Computed values

Li2TaSbO6 [#146]; RPBE (remark: doubtful); orientationally averaged effective hole mass (harmonic average) 2.333 m₀